Computed values

Compound & System & Method & Remark & Transition level above valence band of amorphous InGa3Zn2O8 (+1/0) [eV] \\
\hline
V_O + NH complex near the a-Al$_{2}$O$_{3}$/a-InGa$_{3}$Zn$_{2}$O$_{8}$ interface & at a depth of 0.7 Å in amorphous Al$_{2}$O$_{3}$ from interface 1 & TASK & one site in one model; one charge is only metastable; the glass itself may hold the carrier; includes a wider rearrangement of the stack; the same calculation in HSE06 missed its lab check & -0.50 \\
an O vacancy near the interface of amorphous HfO2 on amorphous InGa3Zn2O8 & 0.7 Å into the amorphous InGa3Zn2O8 from interface 1, at a site bonded to 1 Ga + 1 Hf + 1 Zn & TASK & one site in one model; a metastable level in HSE06; the glass itself may hold the carrier; includes a wider rearrangement of the stack; not converged with the cell's size; the same calculation in HSE06 missed its lab check & 1.78 \\